Calculated properties

Ru(C₂H₅)* + O* → Ru(C₂H₄)* + OH* on Ru(10-11) by RPBE//rev-vdW-DF2 -> transition-state energy relative to the separately adsorbed reactants 1.23 eV
FSG dielectric (SiOF) with [F] = 7 at.% (Si₃₆F₈O₆₈), reaction Si-F + HBr → Si-Br + HF of one molecule with one Si-F bond, a single 1.57 Å bond taken as typical, Si under attack has 1 Si–F and 3 Si–O bonds, leaving F is bonded to 1 Si by r2SCAN+rVV10 (remark: the glass is a bond-switching model) -> zero-point energy correction to the pre-reaction complex energy (relative to the free gas and the empty glass) 0.03 eV, zero-point energy (ZPE) contribution to the transition state energy, referenced to the isolated molecule and the empty glass -0.01 eV, change in zero-point energy on reaction, from the free gas and the empty glass to the reacted glass and the free by-product 0.04 eV
Si₄O₅N₂ on (001)-oriented Si, N atom (bonded to 1 H at 1.05 Å and 3 Si at 1.84 to 1.89 Å; bonded to the added H; 0.1 Å into the amorphous Si4O5N2 from the interface) at interstitial H (charge +1; at the interface) in a stack by PBEsol ΔSCF on HSE06 geometries (remark: atoms' shifts narrowly missed their lab check; one small model of the interface) -> defect-induced shift in the N 1s binding energy of the same atom 2.16 eV, initial-state N 1s binding energy shift relative to the same atom in the defect-free structure 2.05 eV, final-state (screening) contribution to the N 1s binding energy shift relative to the same atom in the defect-free structure 0.11 eV
amorphous InGaZnO_x (In/Ga/Zn molar ratio 2/2/1), 28 Ga atoms, quenched sample no. 8, free of defects by r2SCAN with semicore states (remark: such values missed their lab check; a learned potential made the glass) -> mean absolute ⁷¹Ga quadrupolar coupling constant C_Q over all sites 16.3 MHz, average absolute nuclear quadrupole coupling constant (C_Q) of ⁷¹Ga for the 25 sites with 4-fold oxygen coordination 16.4 MHz
hydroxylated rutile SnO2(110), with 4.7 terminal OH and 4.7 bridging OH per nm², reaction O-H* + GaMe3 → O-GaMe2* + CH4 (first ligand exchange), 1.29 nm² cell by transition-state theory on HSE06-D3(BJ)//r2SCAN+rVV10 (remark: r2SCAN+rVV10 missed its lab check on barriers; a higher saddle may lie on the way; sensitive to the slab's thickness) -> log k (base 10, s⁻¹) referenced to the adsorbed state, T = 400 °C 9.5
low-density amorphous InGaZnO₄ (5.24 g/cm³), Zn atom (bonded to 4 O at 1.88 to 2.43 Å), quenched sample no. 3, free of defects by r2SCAN with semicore states (remark: such values missed their lab check; a learned potential made the glass) -> C_Q (e²qQ/h) of ⁶⁷Zn 43.4 MHz
pristine Cu(111) compared with an amorphous Si₃N₄ surface carrying 4.3 NH₂ and 4.3 NH groups per nm², initial uptake of tetrakis(tert-butoxo)hafnium after the inhibitor acetic acid (100 Pa; a layer with a one-molecule gap in each cell wherever it stays), precursor pressure at the surface 10 Pa by transition-state theory on r2SCAN+rVV10 (no better than guessing on published processes) (remark: this method missed its lab check on sticking probabilities; first steps on ideal surfaces, not a film's selectivity; one patch of a glass that a learned potential made; the slab has a lower form; this approach missed its lab check on selectivity; uptake on Cu(111) is rough) -> log10 of the uptake rate ratio of Cu(111) to Si₃N₄ at 150 °C 2.4, log10 of the uptake rate ratio of Cu(111) to Si₃N₄ at 250 °C 2.4, log10 of the uptake rate ratio of Cu(111) to Si₃N₄ at 350 °C 2.4
the gas-phase dissociative electron attachment e⁻ + Al(OiPr) → Al + OiPr⁻ by B2GP-PLYP-D3(BJ)//ωB97X-D3(BJ) (remark: not checked against measurements) -> reaction threshold energy from thermochemistry at 0 K 3.36 eV
the reaction Ti(NH2)F3* → Ti(NH2)F2* + F* on N/Ti-terminated TiN(100) by rev-vdW-DF2 -> dTS(Ti-F), breaking bond 3.73 Å, magnitude of the TS imaginary frequency with the slab atoms held fixed 127 cm^-1, net adsorbate charge at the transition state from Bader analysis -0.93 e, ZPE difference between transition state and initial state -0.04 eV
Al(acac)(CH₃)₂* on Al/Co-terminated CoAl(110), acac: acetylacetonate by rev-vdW-DF2 -> zero-point energy change on adsorption (ΔZPE) -0.05 eV, net QTAIM charge on the adsorbate -1.31 e, work function change upon adsorption at one adsorbate per 1.6 nm² -0.55 eV, ω_max of the adsorbate (harmonic) 3023 cm^-1
pristine Mo(110), reaction C6H17N2Si* + H2O → SiMe2(NMe2)2 + OH* at a full inhibitor layer of bis(dimethylamino)dimethylsilane (bound by SiMe2(NMe2)2 → SiC6H17N2* + ½ H2; 2.0 per nm²), 1.54 nm² periodic slab, gas held at 10 Pa by transition-state theory on optB88-vdW//r2SCAN+rVV10 (remark: r2SCAN+rVV10 missed its lab check on layers' densities and losses; includes a rearrangement of the surface; other bonds change too; the loss may only thin the layer) -> log10 of the site-normalised net rate (s⁻¹) at 150 °C, parallel reactions not considered -2.5, log10 of the site-normalised net rate (s⁻¹) at 250 °C, parallel reactions not considered -1.9, log10 of the site-normalised net rate (s⁻¹) at 350 °C, parallel reactions not considered -1.5, log10 of the site-normalised net rate (s⁻¹) at 450 °C, parallel reactions not considered -1.2
La,Ta-codoped polar orthorhombic ZrO₂ (Pca2₁) with 3.12% La and 3.12% Ta on the cation sites, σ = 0, Zr₃₀LaTaO₆₄ SQS (one configuration), monodomain, direction 1 = longest axis, direction 3 = +P defined from the fluorite structure by DFT (PBEsol) (remark: not checked against measurements) -> d33 -2.9 pm/V, d31 -3.1 pm/V, d32 -2.6 pm/V, d15 -3.3 pm/V, d24 10.3 pm/V, d33,f with in-plane substrate clamping, along c -4.83 pm/V